ZnO (zinc monoxide), Si atom occupying a Zn lattice site paired with a Mg atom occupying a Zn lattice site (Si_Zn–Mg_Zn) | r²SCAN | association energy ((Mg_Zn–Si_Zn)•• from Mg_Zn× + Si_Zn••, energy released on pairing): -0.01 eV
wurtzite beryllium monoxide (space group #186), Be-site vacancy paired with a Li atom occupying a Be lattice site (V_Be–Li_Be) | HSE (remark: Li_Be–v_Be(+2) can rearrange into a lower defect; the host may rearrange around Li_Be–v_Be(+2); Li_Be–v_Be can rearrange into a lower defect; another spin is within 0.1 eV) | total magnetic moment in charge state +2: 1 μB